DFT results

- SrMgAg2Ga [Imm2]: r²SCAN plasma frequency 5.42 eV, rms Fermi velocity 6.96 ×10⁵ m/s, resistivity times mean free path 12.8 ×10⁻¹⁶ Ω m², lowest plasma frequency 4.82 eV, highest plasma frequency 5.79 eV, resistivity times mean free path along best axis 12.2 ×10⁻¹⁶ Ω m²
- TbB<sub>2</sub>C<sub>2</sub> [P4/mbm]: r²SCAN bulk modulus 188 GPa
- RbAuI<sub>6</sub> (rubidium gold iodide) [P-1]: r2SCAN+rVV10 distance to the next valence band 0.14 eV
- FePa<sub>6</sub>Cl<sub>15</sub> (iron protactinium chloride) [I4/mmm]: r2SCAN+U+rVV10 electron density of states mass 15 m_e, effective density of conduction states at 300 K 1.4e+21 per cm³, distance to the next conduction band of its spin 0.00 eV, hole density of states mass 14 m_e, effective density of valence states at 300 K 1.3e+21 per cm³, distance to the next valence band of its spin 0.04 eV
- Sr<sub>3</sub>MnNb<sub>2</sub>O<sub>9</sub> (strontium manganese niobium oxide) [P-3m1]: r2SCAN + SOC magnetic anisotropy constant 0.0078 MJ/m³, magnetic anisotropy energy 0.0097 meV per magnetic atom
- TlGa(SeO4)2 [C2/m]: r²SCAN hydrostatic bulk modulus 30.2 GPa
- Sr-Mg-Cu-Zn compound SrMgCu<sub>2</sub>Zn [Imm2]: r²SCAN plasma frequency 5.47 eV, rms Fermi velocity 6.96 ×10⁵ m/s, resistivity times mean free path 12.6 ×10⁻¹⁶ Ω m², lowest plasma frequency 5.41 eV, highest plasma frequency 5.59 eV, resistivity times mean free path along best axis 11.6 ×10⁻¹⁶ Ω m²
- Na3S6UY2 [C2/m, #12]: r2SCAN shifted to the HSE06 gap refractive index at long wavelengths 2.42, electronic permittivity 5.84, refractive index at 589 nm 2.03, birefringence at long wavelengths 0.353, birefringence at 589 nm 0.199, onset of direct absorption at 1 per μm 1.20 eV
- Bi<sub>4</sub>MnTe<sub>7</sub> (bismuth manganese telluride) [C2/m]: r2SCAN+rVV10 shifted to the HSE06 gap calculated onset above band gap 0.15 eV, onset of direct absorption at 10 per μm 1.53 eV, direct absorption at 589 nm 62 per μm, efficiency of an ideal solar cell 0.5 μm thick by direct absorption 28.5 %
- CrVO<sub>4</sub>-III: r2SCAN+U mean spins with what they induce (Cr) 3 μB
- Sr<sub>2</sub>CuAgSb<sub>2</sub> (strontium copper silver antimonide) [P-6m2]: r²SCAN r2SCAN gap without the coupling 0.15 eV
- Rb<sub>2</sub>Tl<sub>2</sub>Se<sub>3</sub> (rubidium thallium selenide) [C2/m]: r2SCAN+rVV10 electron mass (along b) 0.31 m_e, electron mass (at 26° from the normal to the ab plane) 0.69 m_e, electron mass (at 6° from [10−1]) 2.0 m_e
- BaUTaO<sub>6</sub> (barium uranium tantalum oxide) [P-31c]: r2SCAN+U magnetic moment 0.11 μB per atom
- Mn<sub>2</sub>Co<sub>2</sub>Ir<sub>2</sub>AlSi [P-4m2]: r²SCAN sizes of spin moments (with spin-orbit coupling, Co) 1.33 μB, net spin moment (with spin-orbit coupling) 9.08 μB per formula unit
- In<sub>2</sub>PuO<sub>6</sub> (indium plutonium oxide) [P4<sub>2</sub>/mnm]: r2SCAN+U site moments (Pu) 2.23 μB
- Cs3KZn2H8 [P-3m1]: r²SCAN electrons per atom (filled shells, Cs 5p) 6.0, band centre from the valence band top (filled shells, Cs 5p) -7.67 eV, electrons per atom (filled shells, K 3p) 6.0, band centre from the valence band top (filled shells, K 3p) -13.02 eV, electrons per atom (filled shells, Zn 3d) 10, band centre from the valence band top (filled shells, Zn 3d) -4.86 eV